ScTi₃ in P6₃/mmc, hexagonal, Hf_Sc center, 1 out of 6 by r2SCAN+SOC → substitution energy -0.3 eV
BaCuSn₂ in Cmcm, orthorhombic, (001)-oriented surface, thickness t = 6.9 Å by DFT (PBEsol) → theoretical band-gap energy 0.0 eV
BaSr₂Pd in Cmcm, orthorhombic, (001)-oriented surface, thickness t = 5.2 Å by MACE-MPA-0 (machine-learned potential) → surface formation energy 0.3 J m⁻²
Cu₂ZrS₃, I_S center (next to 2 Cu and 2 Zr) in a sheet, 1 out of 18 by r2SCAN+D3(BJ) → theoretical largest energy gap near the Fermi level 0.663 eV, theoretical E_LUMO − E_HOMO 0.000 eV
HgTeSe₂, S_Se center in a sheet, 1 out of 24 by r2SCAN+D3(BJ)-ATM → substitution energy 0.0 eV
HfZr2C3 in I4/mmm, (110) surface, 9.3 Å film by DFT (PBEsol) → work function 4.0 eV
FeIr₂ in C2/m, monoclinic by HSE12s (remark: not the ground state) → N(E) within ~0.2 eV of EF 0.436 states/eV per atom, spin polarisation near the Fermi level -13.08 %, largest atomic spin magnetic moment 3.773 μB
YSc₆Se₈ in I4/mmm, tetragonal, S_Se center (6-fold site), 1 out of 16 by DFT (r2SCAN) → a 7.719 Å, c lattice constant 10.91 Å, average distance from the dopant site to its 6 nearest neighbors 2.558 Å, volume change per atom -0.630 %
monoclinic indium niobate, Ag_Nb center, 1 out of 4 by DFT (r2SCAN) → substitution energy 12.6 eV
Z-phase TaCrN in P4/nmm, tetragonal, (100)-oriented surface, thickness t = 7.5 Å by PET-OMat-S (machine-learned potential) → surface formation energy 2.9 J m⁻²
zinc-blende ZnS, Ta_Zn center, 1 out of 27 by r2SCAN+D3(BJ)-ATM (remark: doubtful) → substitution energy 3.4 eV
V₈Cr in I4/mmm, tetragonal, (101)-oriented surface, thickness t = 11.1 Å by DFT (PBEsol) → N(E) within ~0.2 eV of EF 1.417 states/eV per atom
Ca2AgCu3Sn4 in C222 by DFT (PBEsol) → N(E) within ~0.4 eV of EF 0.380 states/eV per atom
HfCrFeAl in F-43m, neutral B interstitial, 32-atom cell by DFT (r2SCAN) (remark: doubtful) → max. displacement of host atoms 0.528 Å
Fe₆CoNi₅Pt₂ in Amm2, orthorhombic by DFT (r2SCAN) → mean atomic volume 12 A^3/atom
Ba₂AgCu in P1̄, triclinic, V_Ba⁰ center (7-fold site), pure-element reservoirs, 32-atom supercell by DFT (r2SCAN) → ΔEf 1.6 eV